formula; case; functional; remark; log10 of the net rate per site in s⁻¹, ignoring competing reactions (150 °C); log10 of the net rate per site in s⁻¹, ignoring competing reactions (250 °C); log10 of the net rate per site in s⁻¹, ignoring competing reactions (350 °C)
methylated amorphous SiO2 (a model of SiOCH), with 2.8 Si-CH3 and 1.4 OH per nm²; "reaction [C5H8O2]H* + RuO4 → [C5H8O2]ORuO2(OH)* at a full inhibitor layer of pivalic acid (bound by tBuCOOH + OH* → C5H9O2* + H2O; 0.7 per nm²), 1.45 nm² cell, gas at 10 Pa"; transition-state theory on optB88-vdW//r²SCAN+rVV10; "not checked against measurements; one patch of a glass that a learned potential made; the slab may have a lower form; with estimated vibrations"; -6.2; -5.0; -4.6